Computed values

SrPt4P6 (P2_1/c); r2SCAN; formation energy -0.81 eV per atom
CaSc8SiS10 (P1); r2SCAN; formation energy -2.07 eV per atom